Computed values

[r2SCAN+rVV10] K2SrUSe4 in P2/m: b-axis hole effective mass = 0.78 m0, valence-band hole effective mass at an angle of 5° to a = 10 m0, hole eff. mass (5° from ab-plane normal) = 48 m0
[r²SCAN] sodium cadmium zirconium oxide Na3Cd2ZrO6 in C2/m: total magnetic moment per atom = 0.08 μB per atom
[r2SCAN+rVV10] C14H17NO3S in P21: DOS effective mass m_d* of the conduction band = 6.7 m0, effective density of states in the conduction band at 300 K = 4.3e+20 cm⁻³, energy separation to the next conduction band = 0.00 eV, hole effective mass = 17 m0, hole density-of-states effective mass = 10 m0, VB effective density of states at 300 K = 8e+20 cm⁻³
[r²SCAN] SrCa3Sn12 in P4/mmm: formation energy = -0.36 eV/atom